First-principles data

Compound	System	Functional	Remark	Bond length d(C-H) [Å]	Bond length d(C-Si) [Å]	Height above the topmost non-hydrogen atom of the adsorbate-free surface [Å]
dried amorphous SiO2, with strained, exposed Si and 1.4 free OH per nm²	C atom (bonded to 3 H and Si; one of 3 alike) of intact adsorbed SiMe3(OMe), coverage 0.69 per nm²	r2SCAN+rVV10	one small patch, and a learned potential made the glass; the surface is metastable, as it has a lower form	1.09	1.85	1.2